DFT results

tetragonal BiGaO2S (P4mm, tetragonal)
functional: MACE-MPA-0 (machine-learned potential)
elastic stiffness coefficient c44: 25.16 GPa
polycrystalline Poisson's ratio ν (Hill average): 0.322
longitudinal sound velocity v_l (polycrystalline): 4.699 km s⁻¹
isotropic aggregate V_S: 2.410 km s⁻¹
Debye temperature derived from elastic moduli: 316.8 K

tetragonal MgCu2PbSe4 (I-4, tetragonal)
functional: PET-OMAD-S (machine-learned potential)
elastic stiffness coefficient c44: 24.13 GPa
polycrystalline Poisson's ratio ν (Hill average): 0.368
longitudinal sound velocity v_l (polycrystalline): 3.616 km s⁻¹
isotropic aggregate V_S: 1.651 km s⁻¹
Debye temperature derived from elastic moduli: 191.3 K